Relaxed structures from a DFT study of interstitial H near the interface of amorphous HfO2 on amorphous In2O3

They can include metastable forms and reference structures, such as a clean host or a free molecule. Learned potentials proposed many of the starting structures, and made any amorphous part.

A periodic cell (HHf40In52O158, charge -1), relaxed in r2SCAN:
251
Lattice="11 0 0 0 11 0 0 0 26.2338" pbc="T T T"
O 9.527 7.133 0.221
Hf 7.7 8.152 0.2
O 5.897 9.479 0.151
Hf 5.517 5.543 0.311
O 0.01 4.588 0.364
O 3.859 6.539 0.541
O 1.056 0.841 0.551
In 1.802 5.728 0.614
In 9.848 0.242 0.661
O 7.739 0.855 0.737
O 2.713 3.697 0.975
O 2.812 9.682 1.094
In 5.728 0.342 1.354
In 0.749 2.929 1.4
In 4.384 8.354 1.535
O 3.78 1.286 1.569
O 6.435 7.22 1.604
O 8.651 9.311 1.649
O 9.873 2.027 1.896
In 10.704 8.331 1.893
In 7.898 2.934 2.044
O 5.58 4.599 2.057
O 1.499 7.276 2.083
In 2.112 0.158 2.438
O 6.106 1.982 2.635
In 4.194 3.072 2.682
O 0.978 4.763 2.87
O 8.232 4.852 2.862
O 5.468 9.96 3.001
O 0.165 10.209 2.995
O 1.337 1.964 3.265
In 7.427 9.216 3.308
In 6.427 5.964 3.445
O 4.271 7.4 3.459
In 10.103 5.357 3.577
In 2.338 6.446 3.788
O 10.075 7.488 3.763
In 10.242 1.511 3.934
O 8.217 2.158 4.126
O 3.498 4.501 4.142
O 7.158 7.596 4.464
O 2.628 10.574 4.479
In 6.327 1.04 4.614
O 4.342 2.003 4.644
In 1.589 3.603 4.624
O 10.448 3.479 4.832
In 4.176 9.033 4.849
O 7.831 10.531 4.857
In 0.719 9.585 4.975
O 2.193 8.073 5.26
O 6.382 5.013 5.407
O 1.322 5.594 5.546
In 8.243 3.63 5.635
O 9.184 5.52 5.611
In 8.927 7.546 5.641
O 10.653 0.491 5.677
In 4.752 3.722 5.83
In 3.176 0.861 6.132
O 5.057 10.661 6.111
O 6.654 2.406 6.296
O 1.817 2.563 6.42
O 10.316 8.931 6.467
In 8.921 10.575 6.64
O 4.556 7.904 6.658
In 10.774 4.925 6.874
In 2.606 6.758 6.978
In 5.976 6.342 7.148
O 4.132 5.195 7.241
O 7.52 7.927 7.156
In 0.292 1.618 7.515
O 4.169 2.328 7.489
O 9.634 3.168 7.493
O 1.842 10.922 7.635
In 5.668 9.351 7.857
In 5.976 1.405 7.973
O 1.495 5.042 8.14
O 7.364 10.773 8.097
O 9.931 6.358 8.22
O 10.068 0.145 8.392
In 2.927 3.645 8.537
O 1.624 7.75 8.529
In 0.376 9.391 8.527
O 7.261 5.156 8.615
In 8.198 7.224 9.062
O 5.929 7.672 9.118
O 4.672 10.944 9.054
O 1.458 2.193 9.362
In 8.792 3.672 9.402
In 2.641 0.385 9.625
In 0.541 6.211 9.563
O 6.553 2.372 9.723
O 9.594 8.835 9.676
In 8.604 10.828 9.988
O 4.01 4.291 10.154
In 6.019 4.456 10.182
O 10.49 4.524 10.273
O 1.311 10.012 10.473
O 9.347 1.869 10.639
In 5.526 0.835 10.939
O 6.647 10.019 10.914
In 0.352 2.826 11.109
O 7.92 7.335 11.194
In 5.668 8.031 11.165
O 7.823 4.274 11.336
O 3.569 7.456 11.3
O 3.543 1.179 11.385
O 0.54 7.047 11.464
O 5.74 5.927 11.723
In 9.722 8.241 11.767
In 1.977 8.613 11.849
O 1.855 4.33 11.874
In 3.679 5.441 11.959
O 9.039 10.277 12.044
In 8.276 2.583 12.445
O 6.725 1.202 12.557
In 7.651 5.877 12.735
O 0.937 1.55 12.806
In 0.246 5.428 12.901
In 2.962 2.442 12.983
O 10.219 3.634 12.956
O 4.542 3.733 13.127
O 5.763 8.704 13.222
In 7.187 10.25 13.189
O 0.133 8.998 13.286
In 10.513 10.985 13.285
O 9.499 6.751 13.4
O 2.979 9.032 13.65
O 9.242 1.516 14.039
O 7.231 3.507 14.22
O 3.967 6.089 14.193
O 1.548 3.908 14.407
O 3.688 1.151 14.577
Hf 0.087 2.614 14.648
O 6.702 6.048 14.587
O 0.809 6.478 14.676
Hf 4.512 8.084 14.713
O 8.62 9.182 14.68
Hf 5.411 4.326 14.819
In 2.303 10.612 14.813
H 1.695 8.279 14.962
Hf 10.29 7.948 15.07
O 6.892 0.338 15.162
O 0.474 0.497 15.177
Hf 2.411 5.49 15.534
Hf 7.931 2.196 15.627
O 1.207 8.792 15.633
O 9.665 3.598 15.705
O 6.076 8.394 15.927
O 3.613 3.878 15.967
O 3.824 9.803 16.073
Hf 4.936 0.657 16.18
O 5.9 2.604 16.276
O 9.219 6.497 16.253
O 3.271 7.225 16.327
Hf 7.121 6.832 16.457
Hf 8.074 10.07 16.478
O 9.145 0.807 16.601
O 0.89 2.416 16.649
O 5.689 5.369 16.738
O 10.054 9.302 16.825
Hf 9.377 4.718 17.321
Hf 0.085 0.757 17.424
O 1.72 5.058 17.378
O 8.027 3.208 17.514
Hf 2.323 8.544 17.473
O 6.25 10.727 17.478
O 3.658 1.175 17.623
Hf 2.576 3.126 17.655
O 7.841 8.365 17.75
O 1.528 10.398 17.836
Hf 6.236 3.983 18.019
O 0.695 7.516 18.142
O 7.652 5.613 18.25
O 4.404 3.423 18.573
O 10.608 4.454 18.804
Hf 9.916 8.612 18.777
O 8.507 10.367 18.791
O 10.083 1.569 19.04
O 1.508 1.653 18.985
Hf 6.581 9.673 19.113
O 3.215 9.053 19.221
Hf 2.95 0.173 19.392
Hf 1.217 5.824 19.378
O 5.851 7.837 19.383
O 3.154 6.302 19.54
O 2.142 3.896 19.634
O 9.093 7.171 19.872
O 4.988 10.731 19.907
Hf 0.252 2.923 20.147
O 6.142 4.459 20.087
Hf 7.165 6.392 20.217
O 10.528 9.88 20.208
Hf 8.952 0.59 20.419
Hf 4.108 3.648 20.542
Hf 4.058 7.645 20.544
O 7.221 1.785 20.576
O 0.543 7.393 20.667
O 3.668 1.691 20.787
O 7.217 10.229 21.028
O 0.307 4.897 21.188
O 1.944 10.734 21.204
O 9.594 2.474 21.338
O 8.451 5.113 21.27
O 5.501 6.622 21.517
Hf 5.654 0.757 21.553
Hf 0.863 9.084 21.726
Hf 7.471 3.467 21.822
Hf 9.917 6.514 21.836
O 1.106 2.459 21.992
O 3.214 4.725 21.97
O 7.821 7.577 21.954
O 5.391 2.828 22.141
O 2.802 8.036 22.053
O 9.351 0.101 22.352
O 10.026 8.513 22.617
O 4.262 10.91 22.709
Hf 2.487 1.049 22.826
Hf 8.058 9.543 22.863
Hf 1.327 4.431 23.035
O 6.483 4.76 23.18
O 0.625 6.431 23.235
Hf 10.239 1.769 23.293
Hf 6.559 6.774 23.392
O 6.794 0.29 23.473
O 8.213 2.721 23.487
Hf 4.46 4.399 23.617
O 6.165 8.804 23.574
O 0.824 0.581 23.811
O 3.002 2.821 23.801
O 1.17 9.021 23.805
O 9.16 6.277 23.854
O 10.744 3.65 23.99
O 4.619 6.422 24.008
Hf 2.652 7.303 24.028
O 2.53 5.227 24.487
Hf 5.052 10.277 24.523
Hf 10.482 7.869 24.677
O 8.575 8.985 24.766
O 3.152 0.425 24.854
O 3.54 8.917 24.878
O 9.38 1.085 25.015
Hf 7.459 1.759 25.115
In 9.395 4.79 25.341
O 6.926 6.521 25.423
O 5.501 1.133 25.547
O 4.981 3.897 25.505
O 1.295 7.375 25.599
Hf 1.798 10.077 25.562
In 3.548 2.248 25.868
O 7.874 3.558 26.147
O 10.874 9.491 26.211

A periodic cell (HHf40In52O158, charge -1), relaxed in r2SCAN:
251
Lattice="11 0 0 0 11 0 0 0 26.2338" pbc="T T T"
O 9.524 7.14 0.235
Hf 7.701 8.153 0.205
O 5.888 9.482 0.166
Hf 5.508 5.545 0.316
O 0.011 4.59 0.373
O 1.063 0.838 0.549
O 3.852 6.545 0.542
In 9.851 0.242 0.648
In 1.793 5.741 0.647
O 7.74 0.859 0.733
O 2.718 3.705 0.977
O 2.815 9.683 1.098
In 5.73 0.348 1.358
In 0.759 2.93 1.401
In 4.382 8.355 1.54
O 3.778 1.287 1.567
O 6.439 7.224 1.619
O 8.648 9.319 1.655
O 9.887 2.022 1.875
In 10.693 8.342 1.907
In 7.909 2.914 2.039
O 5.557 4.614 2.066
O 1.493 7.298 2.109
In 2.117 0.159 2.44
O 6.096 2.002 2.624
In 4.177 3.076 2.69
O 0.989 4.785 2.874
O 8.227 4.817 2.908
O 5.494 9.996 3.033
O 0.158 10.226 3.014
O 1.355 1.971 3.264
In 7.433 9.193 3.319
In 6.433 5.951 3.452
O 4.254 7.418 3.465
In 10.108 5.359 3.594
In 2.326 6.451 3.817
O 10.041 7.489 3.766
In 10.258 1.472 3.907
O 8.222 2.086 4.094
O 3.482 4.5 4.166
O 7.144 7.583 4.487
O 2.633 10.558 4.475
In 6.316 1.009 4.585
O 4.337 1.99 4.637
In 1.56 3.612 4.645
O 10.42 3.458 4.766
In 4.175 9.025 4.872
O 7.816 10.493 4.884
In 0.725 9.59 4.997
O 2.185 8.066 5.299
O 6.378 5 5.405
In 8.264 3.596 5.575
O 9.184 5.506 5.638
O 1.276 5.592 5.569
O 10.661 0.484 5.674
In 8.918 7.535 5.664
In 4.752 3.712 5.825
In 3.168 0.855 6.126
O 5.053 10.656 6.13
O 6.66 2.391 6.256
O 1.811 2.552 6.421
O 10.31 8.926 6.474
In 8.926 10.582 6.639
O 4.553 7.889 6.673
In 10.738 4.947 6.956
In 2.588 6.751 7.02
In 5.979 6.326 7.14
O 7.511 7.902 7.183
O 4.136 5.181 7.265
O 9.611 3.133 7.438
In 0.3 1.6 7.521
O 4.174 2.32 7.475
O 1.842 10.9 7.623
In 5.974 1.379 7.92
In 5.677 9.328 7.869
O 1.512 5.026 8.146
O 7.363 10.761 8.099
O 9.995 6.454 8.253
O 10.072 0.131 8.387
In 2.947 3.632 8.54
In 0.329 9.32 8.537
O 7.245 5.162 8.614
O 1.643 7.722 8.617
In 8.202 7.193 9.091
O 4.683 10.95 9.052
O 5.91 7.666 9.151
In 8.673 3.526 9.343
O 1.488 2.183 9.376
In 2.637 0.359 9.611
O 6.595 2.4 9.65
In 0.588 6.103 9.657
O 9.521 8.856 9.703
In 8.602 10.824 9.985
O 10.383 4.422 10.079
O 4.005 4.176 10.222
In 5.996 4.504 10.191
O 1.243 10.051 10.451
O 9.321 1.829 10.65
In 5.563 0.854 10.896
O 6.652 10.03 10.951
In 0.348 2.9 11.079
O 7.843 7.329 11.233
In 5.652 8.035 11.195
O 7.787 4.293 11.335
O 3.533 7.483 11.349
O 3.574 1.025 11.433
O 0.379 7.132 11.437
O 1.653 4.713 11.598
O 5.678 5.926 11.764
In 9.618 8.273 11.816
In 1.876 8.596 11.759
In 3.613 5.427 11.972
O 9.025 10.309 12.074
In 8.28 2.616 12.427
O 6.69 1.271 12.564
O 0.958 1.611 12.748
In 7.614 5.857 12.787
O 10.22 3.672 12.91
In 0.169 5.512 12.923
In 3.037 2.252 13.048
O 4.46 3.705 13.145
H 3.849 9.685 13.061
In 10.55 0.03 13.231
In 7.188 10.316 13.212
O 5.65 8.855 13.259
O 0.18 9.034 13.283
O 9.456 6.79 13.428
O 3.079 9.252 13.473
O 9.252 1.564 14.012
O 7.244 3.661 14.221
O 3.921 6.086 14.186
O 1.613 3.907 14.27
O 3.656 1.031 14.633
Hf 0.122 2.651 14.608
O 6.54 6.228 14.575
O 0.754 6.426 14.727
O 8.701 9.245 14.708
Hf 5.367 4.375 14.815
Hf 4.648 8.018 14.852
In 2.24 10.505 14.988
O 0.455 0.537 15.126
Hf 10.447 8.046 15.099
O 6.916 0.368 15.159
Hf 2.392 5.497 15.522
Hf 7.951 2.242 15.592
O 9.707 3.636 15.672
O 1.259 8.79 15.675
O 3.61 3.887 15.958
O 6.201 8.444 15.97
O 3.931 9.729 16.026
Hf 4.974 0.65 16.192
O 5.914 2.614 16.239
O 9.25 6.516 16.261
O 3.36 7.159 16.382
Hf 7.216 6.838 16.492
Hf 8.112 10.098 16.488
O 9.139 0.865 16.591
O 0.916 2.416 16.611
O 5.752 5.367 16.725
O 10.101 9.418 16.892
Hf 9.423 4.729 17.308
Hf 0.085 0.749 17.405
O 1.71 5.046 17.372
Hf 2.262 8.486 17.407
O 8.054 3.231 17.474
O 6.273 10.734 17.489
O 3.697 1.17 17.625
Hf 2.583 3.12 17.654
O 7.903 8.372 17.772
O 1.597 10.433 17.771
Hf 6.264 3.986 18.014
O 0.653 7.478 18.127
O 7.688 5.615 18.26
O 4.42 3.442 18.552
O 10.619 4.439 18.812
Hf 9.925 8.62 18.805
O 8.505 10.387 18.807
O 1.514 1.648 18.961
O 10.096 1.559 19.035
Hf 6.593 9.666 19.119
O 3.162 9.038 19.195
O 5.86 7.824 19.349
Hf 2.951 0.144 19.366
Hf 1.22 5.814 19.387
O 3.153 6.29 19.55
O 2.152 3.884 19.629
O 9.082 7.189 19.902
O 4.98 10.68 19.917
Hf 0.264 2.911 20.141
O 6.153 4.461 20.083
Hf 7.164 6.396 20.233
O 10.544 9.894 20.216
Hf 8.955 0.597 20.423
Hf 4.12 3.642 20.529
Hf 4.049 7.668 20.512
O 7.22 1.785 20.571
O 0.537 7.401 20.654
O 3.696 1.682 20.76
O 7.217 10.224 21.036
O 0.317 4.896 21.185
O 1.954 10.735 21.2
O 9.601 2.474 21.335
O 8.459 5.113 21.276
Hf 5.651 0.75 21.545
O 5.497 6.654 21.509
Hf 0.877 9.082 21.729
Hf 7.472 3.469 21.822
Hf 9.92 6.516 21.842
O 1.116 2.455 21.987
O 3.221 4.708 21.961
O 7.82 7.573 21.977
O 2.805 8.038 22.044
O 5.395 2.825 22.141
O 9.35 0.103 22.356
O 10.031 8.514 22.621
O 4.266 10.914 22.713
Hf 2.49 1.046 22.824
Hf 8.061 9.545 22.871
Hf 1.337 4.43 23.029
O 6.48 4.771 23.166
O 0.644 6.436 23.221
Hf 10.244 1.769 23.29
Hf 6.536 6.785 23.396
O 6.797 0.297 23.477
O 8.219 2.733 23.489
Hf 4.459 4.396 23.612
O 6.167 8.815 23.588
O 0.827 0.578 23.807
O 3.007 2.816 23.801
O 1.174 9.019 23.811
O 9.187 6.275 23.87
O 10.756 3.646 23.989
O 4.608 6.424 24
Hf 2.647 7.299 24.025
O 2.535 5.223 24.478
Hf 5.05 10.283 24.53
Hf 10.484 7.868 24.684
O 8.581 8.99 24.775
O 3.153 0.426 24.856
O 3.54 8.917 24.878
O 9.379 1.085 25.008
Hf 7.458 1.76 25.109
In 9.405 4.776 25.338
O 6.915 6.529 25.426
O 5.501 1.137 25.548
O 4.985 3.902 25.503
O 1.292 7.364 25.603
Hf 1.803 10.077 25.566
In 3.551 2.251 25.869
O 7.878 3.558 26.149
O 10.879 9.49 26.218

A periodic cell (HHf40In52O158, charge +1), relaxed in r2SCAN:
251
Lattice="11 0 0 0 11 0 0 0 26.2338" pbc="T T T"
O 10.883 9.493 0.003
Hf 7.717 8.142 0.212
O 5.838 9.475 0.247
Hf 5.553 5.497 0.316
O 9.524 7.158 0.268
O 10.986 4.578 0.397
O 3.87 6.471 0.522
In 9.837 0.236 0.63
O 1.064 0.838 0.558
In 1.792 5.708 0.595
O 7.731 0.873 0.739
O 2.716 3.689 0.984
O 2.792 9.683 1.108
In 5.725 0.351 1.381
In 0.76 2.914 1.401
In 4.319 8.304 1.423
O 3.777 1.281 1.582
O 6.482 7.202 1.639
O 8.657 9.344 1.666
O 9.902 1.994 1.881
In 10.709 8.335 1.897
In 7.923 2.866 2.033
O 5.564 4.619 2.091
O 1.499 7.267 2.086
In 2.119 0.158 2.442
O 6.091 2.027 2.632
In 4.178 3.077 2.689
O 0.999 4.769 2.885
O 8.231 4.713 3.054
O 0.184 10.202 3.056
O 5.609 10.166 3.212
O 1.366 1.963 3.28
In 7.471 9.177 3.329
In 6.469 5.945 3.447
O 4.244 7.5 3.402
In 10.137 5.352 3.605
O 10.016 7.473 3.749
In 2.346 6.449 3.792
In 10.285 1.433 3.904
O 8.242 1.979 4.079
O 3.487 4.515 4.169
O 7.139 7.576 4.502
O 2.661 10.557 4.491
In 6.322 0.947 4.556
O 4.331 1.995 4.64
In 1.56 3.614 4.65
O 10.416 3.429 4.759
In 4.215 9.046 4.853
O 7.862 10.422 4.944
In 0.768 9.585 5.022
O 2.218 8.052 5.29
O 6.385 5.009 5.408
In 8.268 3.589 5.466
O 1.256 5.595 5.559
O 10.699 0.471 5.686
O 9.2 5.496 5.658
In 8.93 7.525 5.659
In 4.774 3.709 5.81
In 3.18 0.87 6.118
O 6.675 2.385 6.208
O 5.075 10.679 6.162
O 1.819 2.561 6.431
O 10.343 8.9 6.472
O 4.589 7.903 6.648
In 8.97 10.568 6.654
In 10.73 4.934 6.984
In 2.594 6.737 6.999
In 5.996 6.33 7.134
O 4.149 5.19 7.239
O 7.546 7.889 7.191
O 9.617 3.101 7.418
In 0.309 1.593 7.519
O 4.191 2.327 7.465
O 1.865 10.892 7.597
In 5.989 1.363 7.868
In 5.713 9.323 7.863
O 1.534 5.024 8.124
O 7.391 10.763 8.086
O 10.029 6.458 8.279
O 10.105 0.106 8.391
In 2.952 3.623 8.523
O 7.248 5.156 8.595
O 1.665 7.705 8.6
In 0.335 9.278 8.55
O 4.708 10.944 9.018
In 8.225 7.17 9.099
O 5.927 7.661 9.134
In 8.667 3.495 9.315
O 1.498 2.167 9.352
In 2.658 0.348 9.569
O 6.609 2.386 9.597
In 0.635 6.062 9.681
O 9.531 8.851 9.702
O 10.41 4.363 9.985
In 8.614 10.808 9.988
O 4.019 4.174 10.189
In 6.007 4.493 10.179
O 1.298 10.023 10.425
O 9.313 1.808 10.619
In 5.577 0.837 10.865
O 6.674 10.026 10.899
In 0.345 2.884 11.063
O 7.857 7.308 11.226
In 5.667 8.023 11.184
O 3.587 1.062 11.344
O 7.807 4.283 11.287
O 3.56 7.457 11.269
O 0.391 7.141 11.423
O 1.646 4.741 11.528
In 1.929 8.573 11.732
O 5.692 5.905 11.753
In 9.625 8.264 11.828
In 3.623 5.41 11.956
O 9.024 10.306 12.065
In 8.287 2.616 12.405
O 6.698 1.268 12.525
O 0.966 1.606 12.721
In 7.615 5.827 12.797
O 10.226 3.672 12.858
In 0.191 5.508 12.929
In 3.046 2.216 13.003
O 4.451 3.677 13.108
O 5.651 8.846 13.207
In 7.176 10.316 13.204
In 10.525 0.009 13.274
O 0.172 9.029 13.267
O 9.455 6.766 13.423
O 2.867 8.764 13.708
O 9.261 1.579 13.991
O 7.254 3.703 14.175
O 1.575 3.956 14.234
O 3.936 6.031 14.161
H 2.157 8.303 14.219
O 3.671 0.998 14.566
Hf 0.125 2.655 14.593
O 6.496 6.277 14.56
O 0.804 6.497 14.678
O 8.723 9.282 14.674
Hf 5.348 4.368 14.795
Hf 4.714 7.972 14.785
In 2.284 10.502 14.983
O 6.919 0.377 15.132
O 0.492 0.542 15.104
Hf 10.414 8.054 15.109
Hf 2.395 5.499 15.517
Hf 7.953 2.255 15.573
O 9.706 3.651 15.642
O 1.222 8.815 15.694
O 3.595 3.872 15.93
O 6.258 8.489 15.933
O 3.965 9.74 16.006
Hf 4.981 0.633 16.177
O 5.918 2.628 16.196
O 9.239 6.525 16.241
O 3.35 7.182 16.325
Hf 7.209 6.855 16.497
Hf 8.098 10.1 16.48
O 9.141 0.872 16.563
O 0.907 2.425 16.59
O 5.749 5.369 16.704
O 10.074 9.407 16.883
Hf 9.419 4.731 17.296
Hf 0.084 0.759 17.399
O 1.71 5.051 17.359
Hf 2.267 8.482 17.409
O 8.053 3.235 17.452
O 6.281 10.759 17.485
O 3.687 1.173 17.592
Hf 2.579 3.119 17.645
O 7.895 8.375 17.782
O 1.589 10.43 17.768
Hf 6.262 3.991 17.999
O 0.65 7.482 18.121
O 7.687 5.617 18.252
O 4.418 3.444 18.537
O 10.615 4.44 18.798
Hf 9.919 8.625 18.809
O 8.502 10.396 18.802
O 1.512 1.656 18.942
O 10.095 1.559 19.03
Hf 6.59 9.677 19.12
O 3.169 9.046 19.184
O 5.856 7.835 19.349
Hf 2.949 0.15 19.355
Hf 1.213 5.818 19.381
O 3.144 6.302 19.531
O 2.149 3.889 19.622
O 9.076 7.195 19.908
O 4.978 10.698 19.906
Hf 0.259 2.915 20.135
O 6.15 4.465 20.071
Hf 7.161 6.4 20.228
O 10.534 9.899 20.222
Hf 8.953 0.598 20.424
Hf 4.117 3.651 20.517
Hf 4.043 7.673 20.504
O 7.219 1.788 20.582
O 0.529 7.407 20.647
O 3.694 1.689 20.757
O 7.209 10.225 21.042
O 0.309 4.897 21.178
O 1.953 10.738 21.191
O 9.6 2.474 21.337
O 8.451 5.12 21.282
Hf 5.643 0.76 21.537
O 5.491 6.656 21.501
Hf 0.87 9.088 21.725
Hf 7.468 3.477 21.827
Hf 9.919 6.52 21.84
O 1.112 2.452 21.982
O 3.218 4.711 21.96
O 7.813 7.577 21.991
O 2.803 8.05 22.039
O 5.39 2.836 22.139
O 9.344 0.105 22.362
O 10.028 8.514 22.629
O 4.268 10.914 22.72
Hf 2.486 1.048 22.814
Hf 8.061 9.546 22.878
Hf 1.339 4.43 23.018
O 6.475 4.776 23.18
O 0.658 6.441 23.207
Hf 10.246 1.766 23.284
Hf 6.507 6.793 23.388
O 6.796 0.311 23.494
O 8.227 2.764 23.507
Hf 4.454 4.391 23.607
O 6.171 8.824 23.626
O 0.828 0.576 23.811
O 3.007 2.812 23.8
O 1.171 9.02 23.814
O 9.215 6.271 23.891
O 10.772 3.636 23.995
O 4.585 6.426 23.976
Hf 2.638 7.298 24.011
O 2.521 5.217 24.49
Hf 5.04 10.293 24.532
Hf 10.482 7.862 24.684
O 8.588 9 24.791
O 3.151 0.425 24.859
O 3.536 8.907 24.908
O 9.369 1.097 25.011
Hf 7.445 1.76 25.098
In 9.408 4.729 25.31
O 6.903 6.546 25.423
O 4.988 3.881 25.502
O 5.496 1.125 25.568
O 1.285 7.358 25.603
Hf 1.792 10.086 25.551
In 3.549 2.243 25.868
O 7.854 3.579 26.174

A periodic cell (HHf40In52O158, charge +1), relaxed in r2SCAN:
251
Lattice="11 0 0 0 11 0 0 0 26.2338" pbc="T T T"
O 10.89 9.49 0.008
Hf 7.724 8.143 0.219
O 5.849 9.474 0.245
Hf 5.554 5.504 0.32
O 9.533 7.15 0.265
O 10.994 4.576 0.406
O 3.871 6.477 0.526
In 9.846 0.234 0.633
O 1.074 0.835 0.562
In 1.797 5.708 0.613
O 7.743 0.868 0.743
O 2.725 3.688 0.987
O 2.801 9.685 1.112
In 5.736 0.35 1.382
In 0.771 2.91 1.406
In 4.329 8.307 1.432
O 3.789 1.28 1.585
O 6.484 7.206 1.642
O 8.669 9.335 1.673
O 9.913 1.99 1.885
In 10.721 8.335 1.905
In 7.937 2.868 2.038
O 5.571 4.621 2.093
O 1.51 7.27 2.096
In 2.131 0.156 2.45
O 6.104 2.027 2.632
In 4.19 3.075 2.694
O 1.017 4.769 2.89
O 8.249 4.725 3.033
O 0.196 10.201 3.063
O 5.619 10.164 3.211
O 1.379 1.961 3.284
In 7.48 9.177 3.336
In 6.488 5.94 3.449
O 4.254 7.499 3.406
In 10.15 5.342 3.609
In 2.359 6.446 3.799
O 10.036 7.465 3.753
In 10.294 1.426 3.909
O 8.253 1.988 4.083
O 3.501 4.51 4.175
O 7.158 7.57 4.503
O 2.672 10.556 4.499
In 6.337 0.948 4.557
O 4.346 1.99 4.643
In 1.575 3.607 4.658
O 10.431 3.422 4.757
In 4.225 9.043 4.858
O 7.881 10.427 4.942
In 0.781 9.581 5.03
O 2.232 8.047 5.294
O 6.407 5 5.409
In 8.291 3.58 5.492
O 1.276 5.586 5.57
O 10.711 0.467 5.692
O 9.223 5.487 5.667
In 8.951 7.517 5.657
In 4.793 3.704 5.814
In 3.196 0.863 6.129
O 6.691 2.378 6.214
O 5.09 10.674 6.164
O 1.832 2.553 6.44
O 10.359 8.893 6.475
O 4.608 7.895 6.643
In 8.986 10.554 6.659
In 10.754 4.936 7.003
In 2.617 6.728 7.001
In 6.014 6.321 7.138
O 4.17 5.18 7.244
O 7.567 7.879 7.189
O 9.638 3.099 7.427
In 0.323 1.583 7.527
O 4.208 2.32 7.466
O 1.876 10.882 7.61
In 6.001 1.347 7.865
In 5.723 9.31 7.869
O 1.556 5.018 8.141
O 7.402 10.748 8.084
O 10.069 6.465 8.288
O 10.118 0.099 8.397
In 2.962 3.604 8.529
O 7.275 5.135 8.592
O 1.693 7.7 8.592
In 0.364 9.272 8.57
O 4.708 10.928 9.012
In 8.255 7.155 9.086
O 5.934 7.631 9.119
In 8.691 3.483 9.329
O 1.505 2.154 9.363
In 2.657 0.323 9.592
O 6.631 2.361 9.596
In 0.678 6.075 9.701
O 9.554 8.848 9.695
O 10.424 4.378 9.996
In 8.624 10.796 9.99
O 4.032 4.153 10.193
In 6.021 4.464 10.164
O 1.318 9.991 10.465
O 9.339 1.796 10.633
In 5.592 0.796 10.849
O 6.686 9.987 10.868
In 0.357 2.892 11.069
O 7.907 7.288 11.195
In 5.673 7.998 11.167
O 3.609 1.068 11.337
O 7.813 4.243 11.294
O 3.562 7.447 11.305
O 1.667 4.723 11.532
O 0.441 7.145 11.454
O 5.718 5.889 11.722
In 9.665 8.262 11.804
In 3.645 5.414 11.95
In 1.966 8.602 11.872
O 9.031 10.294 12.069
In 8.283 2.573 12.42
O 6.71 1.202 12.508
O 0.996 1.614 12.734
In 7.646 5.826 12.738
O 10.229 3.673 12.868
In 0.224 5.505 12.939
In 3.082 2.224 12.984
O 4.448 3.712 13.117
In 10.553 0.021 13.245
O 5.765 8.714 13.196
In 7.179 10.263 13.206
O 0.132 9.029 13.306
O 9.47 6.762 13.418
O 2.987 9.03 13.657
O 9.288 1.557 14.003
O 7.216 3.517 14.171
O 1.56 3.985 14.241
O 3.976 6.075 14.18
O 3.731 1.055 14.581
Hf 0.121 2.665 14.597
O 6.687 6.052 14.575
O 0.803 6.516 14.699
Hf 4.52 8.074 14.704
O 8.609 9.192 14.685
Hf 5.39 4.332 14.807
In 2.301 10.557 14.886
H 1.673 8.228 15.012
O 6.918 0.363 15.146
O 0.508 0.542 15.115
Hf 10.277 7.987 15.092
Hf 2.408 5.494 15.52
Hf 7.952 2.221 15.599
O 9.692 3.641 15.654
O 1.208 8.79 15.66
O 3.591 3.865 15.933
O 6.079 8.402 15.91
O 3.839 9.783 16.117
Hf 4.962 0.648 16.211
O 5.912 2.614 16.254
O 9.216 6.519 16.25
O 3.265 7.222 16.306
Hf 7.122 6.843 16.451
Hf 8.091 10.094 16.483
O 9.168 0.837 16.576
O 0.915 2.448 16.592
O 5.689 5.361 16.716
O 10.056 9.323 16.824
Hf 9.394 4.737 17.3
Hf 0.104 0.794 17.405
O 1.72 5.065 17.363
O 8.047 3.228 17.471
Hf 2.342 8.538 17.494
O 6.277 10.737 17.479
O 3.672 1.188 17.624
Hf 2.582 3.143 17.655
O 7.841 8.379 17.743
O 1.535 10.409 17.812
Hf 6.252 3.991 18.008
O 0.693 7.528 18.147
O 7.655 5.622 18.24
O 4.412 3.449 18.559
O 10.612 4.46 18.794
Hf 9.923 8.623 18.785
O 8.517 10.38 18.791
O 10.098 1.571 19.034
O 1.514 1.677 18.951
Hf 6.594 9.677 19.123
O 3.216 9.076 19.238
Hf 2.957 0.186 19.391
Hf 1.213 5.836 19.378
O 5.855 7.846 19.388
O 3.144 6.341 19.513
O 2.15 3.913 19.634
O 9.088 7.19 19.881
O 5 10.748 19.898
Hf 0.256 2.935 20.144
O 6.156 4.46 20.082
Hf 7.17 6.397 20.218
O 10.53 9.886 20.221
Hf 8.966 0.592 20.422
Hf 4.121 3.655 20.535
Hf 4.059 7.655 20.548
O 7.233 1.787 20.587
O 0.54 7.402 20.674
O 3.675 1.698 20.786
O 7.224 10.227 21.04
O 0.307 4.903 21.186
O 1.946 10.745 21.204
O 9.604 2.477 21.34
O 8.456 5.124 21.279
O 5.505 6.628 21.516
Hf 5.662 0.764 21.55
Hf 0.867 9.091 21.735
Hf 7.479 3.476 21.827
Hf 9.922 6.523 21.844
O 1.113 2.46 21.99
O 3.226 4.729 21.966
O 7.825 7.581 21.978
O 5.399 2.835 22.141
O 2.806 8.048 22.062
O 9.357 0.105 22.361
O 10.032 8.516 22.637
O 4.275 10.91 22.719
Hf 2.495 1.054 22.823
Hf 8.07 9.546 22.879
Hf 1.34 4.435 23.026
O 6.488 4.766 23.194
O 0.644 6.436 23.231
Hf 10.252 1.77 23.288
Hf 6.543 6.782 23.395
O 6.804 0.306 23.49
O 8.233 2.753 23.505
Hf 4.464 4.399 23.616
O 6.18 8.816 23.62
O 0.836 0.581 23.82
O 3.015 2.819 23.803
O 1.175 9.02 23.825
O 9.192 6.274 23.887
O 10.773 3.642 24.003
O 4.609 6.427 23.994
Hf 2.65 7.3 24.032
O 2.533 5.221 24.493
Hf 5.051 10.288 24.531
Hf 10.489 7.86 24.691
O 8.592 8.999 24.794
O 3.162 0.427 24.86
O 3.545 8.91 24.917
O 9.378 1.093 25.012
Hf 7.457 1.762 25.105
In 9.415 4.743 25.322
O 6.916 6.542 25.434
O 4.997 3.882 25.509
O 5.509 1.122 25.566
O 1.292 7.356 25.614
Hf 1.799 10.092 25.558
In 3.562 2.244 25.872
O 7.87 3.573 26.175
